Computed values

1. IrGa3 (space group P42/mnm, No. 136), (100)-oriented surface, 16.2 Å film: DFT (r2SCAN) (remark: doubtful: it includes the strain energy of another functional's geometry) E_surf 1.51 J/m²
2. Sr2ZrTiO6 (space group I4/m, No. 87), (100)-oriented surface, 8.5 Å film: DFT (PBEsol) (remark: doubtful: it includes the strain energy of another functional's geometry) E_surf 1.25 J/m²
3. W2MoSi6 (space group C222, No. 21), (001)-oriented surface, 13.2 Å film: DFT (PBEsol) E_surf 2.27 J/m²
4. ScZnAlO4 (space group R3m, No. 160), (11-20)-oriented surface, 4.8 Å film: MACE-MPA-0 (machine-learned potential) E_surf 1.23 J/m²
5. RhB (space group P63/mmc), (10-10) surface, 11.6 Å film: MACE-MPA-0 (machine-learned potential) E_surf 2.62 J/m²
6. ordered In0.5Ga0.5P (space group Pmn21, No. 31), (110)-oriented surface, 3.6 Å film: DFT (PBEsol) E_surf 0.78 J/m²
7. Pb2O3 (space group Cmcm), (010) surface, 5.5 Å film: MACE-MPA-0 (machine-learned potential) E_surf 0.30 J/m²
8. Al5AsSb4 (space group R3m), (11-20) surface, 8.6 Å film: PET-OMat-S (machine-learned potential) E_surf 0.53 J/m²
9. beta-ZrSi, (010)-oriented surface, 14.8 Å film: DFT (PBEsol) E_surf 2.25 J/m²
10. ordered Hf0.5Zr0.5C (space group P-6m2, No. 187), (11-20)-oriented surface, 8.3 Å film: MACE-MPA-0 (machine-learned potential) E_surf 3.03 J/m²
11. AlN (space group Fm-3m), (001) surface, 10.1 Å film: DFT (PBE) E_surf 1.33 J/m²
12. rock-salt LaP (space group Fm-3m, No. 225), (001)-oriented surface, 18.1 Å film: DFT (PBE) E_surf 0.59 J/m²
13. GaAl5P2As4 (space group Cm), (010) surface, 6.0 Å film: MACE-MPA-0+D3(BJ) (machine-learned potential) E_surf 0.99 J/m²
14. monoclinic Ga2O3, (100)-oriented surface, 17.9 Å film: RPBE (remark: doubtful: it includes the strain energy of another functional's geometry) E_surf 0.29 J/m²
15. CuSe (space group P63/mmc, No. 194), (10-10)-oriented surface, 10.1 Å film: DFT (PBEsol) E_surf 0.72 J/m²
16. PbZnS2 (space group Cm, No. 8), (010)-oriented surface, 7.5 Å film: DFT (r2SCAN) (remark: doubtful: it includes the strain energy of another functional's geometry) E_surf -0.03 J/m²